DFT results

HSE06@PBE predicts that neutral antisite selenium on the sulfur sublattice (SeS) in ordered MoS0.5Se1.5 (P3m1) (24-atom cell) has a computed widest DOS gap near the Fermi level E_F of 1.141 eV and a computed energy separation between the highest filled and lowest empty states of 1.141 eV.